| Compound | Space group | System | Method | Remark | Result | observed |
|---|---|---|---|---|---|---|
| 1T-IrTe₂ | - | relaxed using the r2SCAN functional | LAK + Boltzmann transport with a constant relaxation time | the same calculation in r2SCAN missed its lab check on Hall coefficients for a constant mean free path; without dispersion, so weakly bound layers or chains may lie too far apart; the mean Hall coefficient's sign depends on the scattering that is assumed | ordinary low-field Hall coefficient R_H for B ∥ a at 295 K (negative for electrons) -0.212 ×10⁻¹⁰ m³/C; ordinary Hall coefficient R_0 in the low-field limit (T = 295 K, H ∥ c, negative for electrons) 0.085 ×10⁻¹⁰ m³/C; directional mean of the ordinary Hall coefficient for ω_cτ ≪ 1 at 295 K (R_H < 0 for electrons) -0.113 ×10⁻¹⁰ m³/C | - |
| monoclinic HfO2 | P21/c | Pb on Hf's site, net spin 0 μB at charge 0 and 1 μB at charge -1 | hybrid DFT (HSE06) | one charge is never the lowest (negative U) | transition level ε(0/-1) measured from the VBM 3.36 eV; transition level ε(0/-1) measured down from the CBM 2.36 eV | - |
| amorphous InGaZnO4 of low density (5.53 g/cm³) | - | Ga atom (neighbours O at 1.84, 1.87 and 1.87 Å; H at 1.56 Å; nearest metal Zn at 3.14 Å; 1.56 Å from the defect) at an O vacancy holding one H (charge -1; as H on metal; the missing O was bonded to 1 In and 2 Ga; nearest metals Ga at 1.6 Å, In at 2.3 Å, Ga at 2.6 Å, Zn at 3.5 Å and Ga at 3.5 Å) | DFT (r2SCAN) | not checked against measurements; a learned potential made the glass; metals trap two of the electrons, and in HSE06 such forms are almost never as stable as charge +1; includes a lasting rearrangement of the glass; without the cell's charged background, about 0.2 eV higher per unit of positive charge; with the core hole its sign may differ | initial-state Ga 1s core-level binding energy shift relative to the Ga average in the defect-free film 0.22 eV; initial-state Ga 1s core-level binding energy shift relative to the same atom in the defect-free structure 0.36 eV | - |
| SiH₃ adsorbed on Ru(0001) with an O precoverage of 11.8 nm⁻² | - | in-plane cell area 1.02 nm² | rev-vdW-DF2 | - | Bader charge on the adsorbate (net) 0.32 e; ΔΦ (after minus before adsorption) -0.41 eV; highest unscaled harmonic adsorbate frequency ω_max 2158 1/cm | - |
| clean monoclinic ZrO₂(-111) surface | - | recoil ejection of O from the surface, T = 0 K, cell area A = 1.33 nm², outward recoil ⊥ surface, outermost O bound to 2 substrate Zr atoms | r2SCAN+rVV10 on r2SCAN geometries | not checked against measurements | neutral O removal energy at frozen geometry 9.51 eV | - |
| aqueous-phase Ge-O bond scission by HCl in the SiGe oxide model cluster Ge(OH)₂F-OSiH₃ | - | 3 extra explicit H2O, [preassociated etchant] = 1 M, associative mechanism | LC-ωPBE-D3(BJ)/SMD//B3LYP-D4 | this method missed its lab check; the change with temperature is unreliable | log₁₀(k_TST/s⁻¹) per bond (80 °C, [preassociated etchant] = 1 M) 6.6 | - |
| Me2S adsorbed on α-cristobalite SiO2(101) with 4.9 single silanols per nm² | - | intact molecule, surface coverage 0.61 nm^-2 | r2SCAN+rVV10 | this method missed its lab check | adsorption energy, negative when adsorption is favourable -0.63 eV | - |
| Pd | Fm-3m | under (111)[1-10] shear, all other stress components relaxed | RPBE | - | τ_true at shear strain γ = 1.4% 0.37 GPa; τ_true at shear strain γ = 3.5% 0.87 GPa; τ_true at shear strain γ = 7% 1.38 GPa; τ_true at shear strain γ = 10.5% 1.62 GPa; τ_true at shear strain γ = 14% 1.85 GPa; τ_true at shear strain γ = 16.8% 1.99 GPa | - |
| antipolar Pbca phase of ZrO₂ with 6.25% of the cations replaced by Al, another 6.25% by Sc and 3.12% of the O atoms removed for charge compensation | - | zero stress, one Zr₂₈Al₂Sc₂O₆₂ special quasirandom structure (SQS) | r2SCAN+rVV10 | not checked against measurements | calculated energy gap (counting any defect levels) 4.09 eV | - |
| amorphous In-Ga-Zn-O (In:Ga:Zn = 2:1:3) | - | Ga atom (bonded to 5 O; to 4 O without the defect; 3.98 Å from the defect) at an O vacancy (charge +2; the missing O was bonded to 1 In and 2 Zn; nearest metals Zn at 2.2 Å, Zn at 2.3 Å, In at 2.4 Å, Zn at 3.1 Å and In at 3.1 Å) | LAK on r2SCAN geometries | such values missed their lab check; a learned potential made the glass | ⁷¹Ga quadrupole coupling constant (C_Q) 14.4 MHz | - |
| Ni₂Si growth by thermal ALD from alternating pulses of Ni(PF₃)₄ (first) and SiH₃CH₃ (second) on a δ-Ni₂Si(100) substrate with Ni termination (cell axes b < a < c) | - | doses: 10 Pa for 2 s then 100 Pa for 10 s, with 5 s purges | a mean-field microkinetic model on optB88-vdW//rev-vdW-DF2 (worse than guessing on published processes) | this model missed its lab check; growth from the precursor alone may be false; saturation is unsure, as dense layers rebuild the surface; unlimited, CVD-like growth from an endless supply of gas, off the film's composition | net growth per cycle (GPC) of Ni at 100 °C 0.93 atoms/nm²; net growth per cycle (GPC) of Si at 100 °C 1.9 atoms/nm²; net growth per cycle (GPC) of Ni at 200 °C 1.1 atoms/nm²; net growth per cycle (GPC) of Si at 200 °C 2.1 atoms/nm²; net growth per cycle (GPC) of Ni at 300 °C 0.99 atoms/nm²; net growth per cycle (GPC) of Si at 300 °C 2.0 atoms/nm² | - |
| gas-phase formation of Ti(SiCl₃)I₃ and SiCl₃I from TiI₄ and Si₂Cl₆ by silylation | - | - | ωB97X-D3(BJ) | - | entropy of activation at 298 K with respect to the free reactants (singlet channel, 1 bar standard state) -195.1 J/(mol K); ΔE_ZPE (singlet TS minus separated reactants) 0.8 kJ mol⁻¹ | - |
| diamond-cubic Ge | Fd-3m | substitutional Au, spin magnetic moments of 1 and 0 μB in charge states 0 and -1, respectively | DFT (r2SCAN) | the spin is unsure; depends on the cell's size; this method missed its lab check | transition level ε(0/-1) measured from the VBM 0.20 eV; transition level ε(0/-1) measured down from the CBM 0.25 eV | Ge (Fd-3m): defect level above the valence band = 0.15 eV (for Au, acceptor), defect level below the conduction band = 0.2 eV (for Au, acceptor) |
| amorphous In-Ga-Zn oxide (In:Ga:Zn = 2:3:1) | - | Ga atom (bonded to 4 O; 2.65 Å from the defect) at interstitial H (charge -1; as a hydroxyl; nearest metals Ga at 2.5 Å, Ga at 2.7 Å, In at 2.8 Å, In at 3.0 Å and Ga at 3.2 Å) | HSE06 on r2SCAN geometries | such values missed their lab check; a learned potential made the glass; it may ionize in a larger cell; metals trap two of the electrons, and in HSE06 such forms are almost never as stable as charge +1 | ⁷¹Ga quadrupole coupling constant (C_Q) 16.8 MHz | - |
| hydroxylated w-ZnO(0001) with a bridging OH coverage of 5.6 nm⁻² | - | C atom (in C5H7O2; bonded to O and 2 C; one of 2 alike) of reacted acetylacetone (enol) (split into C5H7O2 (on Zn) and H (on O)), surface coverage 0.92 nm⁻² | r2SCAN ΔSCF on r2SCAN+rVV10 geometries | the slab has an unscreened polarization field; the slab's own field lowers the top's lines by roughly 0.2 eV against the substrate's; other products may be lower; less sure, as electrons probably drifted into a level that the hole pulls down | C 1s XPS binding energy referred to the vacuum level of the surface before adsorption and calibrated to a single measured peak 290.43 eV | - |
| amorphous In-Zn oxide (In:Zn = 1:1) | - | Zn atom (bonded to 4 O at 1.99 to 2.05 Å), defect-free, quenched sample 3 | r2SCAN with semicore states | such values missed their lab check; a learned potential made the glass; the sign means little, as η is near 1 | ⁶⁷Zn quadrupolar coupling constant C_Q 22.4 MHz | - |